| Formula | Space group | Case | Theory | Remark | Result |
|---|---|---|---|---|---|
| (110)-oriented HfIr2Zn surface | Fm-3m | thickness t = 4.4 Å | r2SCAN | doubtful | density of states N(E) averaged over approximately EF ± 0.2 eV 0.503 states/eV per atom |
| PdSb2Zr | P4/nmm | - | r²SCAN+SOC | - | density of states N(E) averaged over approximately EF ± 0.2 eV 0.355 states/eV per atom |
| Co3Ir2 | I4/mmm | - | GAM | - | density of states N(E) averaged over approximately EF ± 0.2 eV 1.114 states/eV per atom; DOS spin polarization near EF -43.30 %; largest local spin magnetic moment μ_spin 1.874 μ_B |
| IrIn2O6 | P42/mnm | (001) surface, 14.7 Å film | r²SCAN+D3(BJ) | - | density of states N(E) averaged over approximately EF ± 0.2 eV 0.200 states/eV per atom; DOS spin polarization near EF 79.45 %; largest local spin magnetic moment μ_spin 1.221 μ_B |
| (101)-oriented Pd2Sc3 surface | P4/mmm | thickness t = 12.8 Å | r2SCAN | - | density of states N(E) averaged over approximately EF ± 0.2 eV 0.966 states/eV per atom |
| (110)-oriented Br4Cs2F2Ta surface | C2/m | thickness t = 12.2 Å | r2SCAN | - | density of states N(E) averaged over approximately EF ± 0.2 eV 0.550 states/eV per atom |
| CaNiP2Pd | - | slab cut parallel to the (100) plane, approximately 8 Å thick, with La on the outermost Ca sites | HISS+SOC | - | density of states N(E) averaged over approximately EF ± 0.2 eV 0.221 states/eV per atom |
| (11-20)-oriented MgPd4Sn2Y surface | R-3m | thickness t = 6.9 Å | r2SCAN | doubtful | density of states N(E) averaged over approximately EF ± 0.2 eV 0.464 states/eV per atom |
| Co2MoPt | - | slab cut parallel to the (100) plane, approximately 7 Å thick, with Rh on the outermost Co sites | LDA | - | density of states N(E) averaged over approximately EF ± 0.2 eV 1.301 states/eV per atom; DOS spin polarization near EF -11.01 %; largest local spin magnetic moment μ_spin 0.697 μ_B |
| ScZn6Zr2 | - | slab cut parallel to the (10-10) plane, ~13 Å thick ({11-20} of the parent hexagonal lattice), outermost Zn replaced by In | r2SCAN | - | density of states N(E) averaged over approximately EF ± 0.2 eV 0.732 states/eV per atom |
| (001)-oriented CaGe6Mn4 surface | I-42m | thickness t = 13.1 Å | r2SCAN | - | density of states N(E) averaged over approximately EF ± 0.2 eV 0.406 states/eV per atom; DOS spin polarization near EF -20.07 %; largest local spin magnetic moment μ_spin 3.695 μ_B |
| (100)-oriented In3Pd2 surface | P4/mbm | thickness t = 10.9 Å | HSE06 | - | density of states N(E) averaged over approximately EF ± 0.2 eV 0.353 states/eV per atom |
| AlCuGa | P4/nmm | - | LDA | - | density of states N(E) averaged over approximately EF ± 0.2 eV 0.289 states/eV per atom |
| Pd8GaGe2 | Immm | (001) surface, 5.8 Å film | PBEsol | - | density of states N(E) averaged over approximately EF ± 0.2 eV 0.588 states/eV per atom |
| BaPt3 | R-3m | (10-10) surface, 5.2 Å film | r2SCAN | - | density of states N(E) averaged over approximately EF ± 0.2 eV 0.724 states/eV per atom |
| ZrNi5B2 | Immm | (100) surface, 8.4 Å film | HSE03 | - | density of states N(E) averaged over approximately EF ± 0.2 eV 0.319 states/eV per atom |
| (110)-oriented InSe4Sn3 surface | P4/mmm | thickness t = 8.9 Å | PBEsol | - | density of states N(E) averaged over approximately EF ± 0.2 eV 0.249 states/eV per atom |
| (100)-oriented Mo2N3Ti2 surface | I4/mmm | thickness t = 4.2 Å | vdW-DF3-opt1 | - | density of states N(E) averaged over approximately EF ± 0.2 eV 0.755 states/eV per atom |
| (100)-oriented CoPt3 surface | I4/mmm | thickness t = 3.8 Å | HSE06 | - | density of states N(E) averaged over approximately EF ± 0.2 eV 0.386 states/eV per atom; DOS spin polarization near EF -11.04 %; largest local spin magnetic moment μ_spin 2.640 μ_B |
| (100)-oriented Cu2LaP2 surface | I4/mmm | thickness t = 3.9 Å | HSE06 | - | density of states N(E) averaged over approximately EF ± 0.2 eV 0.194 states/eV per atom |
| (11-20)-oriented Ba2NiZn surface | R3m | thickness t = 6.5 Å | r²SCAN+rVV10 | - | density of states N(E) averaged over approximately EF ± 0.2 eV 0.892 states/eV per atom |
| (100)-oriented Ag2Au5Cu surface | I4/mmm | thickness t = 10.0 Å | HISS | doubtful | density of states N(E) averaged over approximately EF ± 0.2 eV 0.229 states/eV per atom |
| FeNi8Pt2 | - | slab cut parallel to the (100) plane, thickness ≈ 12 Å, indices referred to the ordered cell, Co substituted for the outermost Pt | HSE06 | - | density of states N(E) averaged over approximately EF ± 0.2 eV 0.240 states/eV per atom; DOS spin polarization near EF -14.85 %; largest local spin magnetic moment μ_spin 3.418 μ_B |
| Mg2Y3Au2AgIn | Amm2 | (110) surface, 5.8 Å film | r²SCAN+D3(BJ)-ATM+SOC | - | density of states N(E) averaged over approximately EF ± 0.2 eV 0.775 states/eV per atom |